First-principles data

Compound	Symmetry	System	Theory	Result
orthorhombic strontium titanate	Imma	-1.6% biaxial strain in the (001) plane	PBE	longest Ti bond length in the first coordination shell 1.971 Å; relative change in the (001) interplanar spacing 1.023 %
orthorhombic Ti4TaNb2Al9	Pmmm	-	LDA	longest Ti bond length in the first coordination shell 2.820 Å
orthorhombic TiMo	Cmmm	at 8 GPa	PBE	longest Ti bond length in the first coordination shell 3.132 Å; volume change -4.108 %
alpha-PbO2-type titanium dioxide	-	+1% biaxial strain in the (010) plane	PBEsol	longest Ti bond length in the first coordination shell 2.081 Å; relative change in the (010) interplanar spacing -0.996 %
orthorhombic ordered GeZr0.5Ti0.5O3	Pmm2	-	PBEsol	longest Ti bond length in the first coordination shell 1.710 Å
Ti2MoVSi4	Pmm2	-3% biaxial strain in the (010) plane	PBE	longest Ti bond length in the first coordination shell 2.850 Å; relative change in the (010) interplanar spacing 2.024 %
orthorhombic Sr3ZrTi2O9	Cmmm	-	r²SCAN	longest Ti bond length in the first coordination shell 2.008 Å
TiNbVN3	Imm2	+1.5% biaxial strain in the (100) plane	LDA	longest Ti bond length in the first coordination shell 2.139 Å; relative change in the (100) interplanar spacing -1.031 %
monoclinic ordered Hf0.5Ti0.5S2	P2/m	at 1 GPa	PBE+D3(BJ)	longest Ti bond length in the first coordination shell 2.432 Å; volume change -2.396 %
orthorhombic Ba2SnTiO6	Amm2	-	PBEsol	longest Ti bond length in the first coordination shell 1.951 Å
orthorhombic NbTi3C4	Pmmm	-	PBEsol	longest Ti bond length in the first coordination shell 2.184 Å
B27-titanium monoboride	-	-1.6% biaxial strain in the (001) plane	PBEsol	longest Ti bond length in the first coordination shell 2.539 Å; relative change in the (001) interplanar spacing 0.673 %
orthorhombic TiTa	Cmmm	+1% biaxial strain in the (010) plane	PBE	longest Ti bond length in the first coordination shell 2.869 Å; relative change in the (010) interplanar spacing -1.110 %
orthorhombic ordered TiVSi1.5Ge0.5	Pmm2	+1.5% uniaxial strain along [001]	PBEsol	longest Ti bond length in the first coordination shell 2.936 Å; mean strain normal to the load axis -0.599 %
orthorhombic ferric titanate	Cmcm	+3% biaxial strain in the (100) plane	PBEsol	longest Ti bond length in the first coordination shell 2.134 Å; relative change in the (100) interplanar spacing -3.014 %
FeOCl-type titanium nitride bromide	-	-	PBE+D3(BJ)	longest Ti bond length in the first coordination shell 2.006 Å
monoclinic SnTi2O6	C2	+1% biaxial strain in the (001) plane	PBEsol	longest Ti bond length in the first coordination shell 1.815 Å; relative change in the (001) interplanar spacing 0.166 %
orthorhombic ordered Zr0.5Ti0.5Si0.5Ge0.5	Pmmm	+3% uniaxial strain along [001]	r²SCAN	longest Ti bond length in the first coordination shell 3.098 Å
monoclinic ordered TiGe0.5Si1.5	P2/c	+2% biaxial strain in the (001) plane	PBEsol	longest Ti bond length in the first coordination shell 3.284 Å; relative change in the (001) interplanar spacing -0.506 %
orthorhombic ordered Ca0.5Sr0.5TiO3	Amm2	-2% biaxial strain in the (001) plane	r²SCAN	longest Ti bond length in the first coordination shell 2.050 Å; relative change in the (001) interplanar spacing 1.538 %
monoclinic TiNbCN	Cm	+0.75% biaxial strain in the (001) plane	r²SCAN	longest Ti bond length in the first coordination shell 2.219 Å; relative change in the (001) interplanar spacing -0.481 %
orthorhombic TiTaO4	Cmmm	-	PBE	longest Ti bond length in the first coordination shell 2.048 Å
monoclinic Ti3VO8	C2/m	+1.5% biaxial strain in the (100) plane	PBEsol	longest Ti bond length in the first coordination shell 1.984 Å; relative change in the (100) interplanar spacing -1.896 %
monoclinic ordered Hf0.5Ti0.5RuO4	P2/m	-1.2% uniaxial strain along [100]	r²SCAN	longest Ti bond length in the first coordination shell 1.985 Å; mean strain normal to the load axis 0.470 %